Within PET-OMAD-S (machine-learned potential), Zn<sub>2</sub>Sn<sub>2</sub>BiAsSb<sub>2</sub> (P1) is found to have a V/N of 30.0 Å3/atom.
Ti<sub>4</sub>TaCo<sub>3</sub> (P4/mmm) was studied in EAM (force field), where its V/N equals 15.1 Å3/atom.